Simulation summary

When NaRuO₃ [R3̄m] is calculated with r2SCAN, the near-Fermi-level density of states (DOS, window half-width ≈ 0.2 eV) is 0.506 states/eV per atom. We ran HSE12 on NbAlCo [P6₃/mmc] (remark: doubtful: a missing or small moment may come from starting with too little spin, or none) and found that its near-Fermi-level density of states (DOS, window half-width ≈ 0.2 eV) is 0.314 states/eV per atom.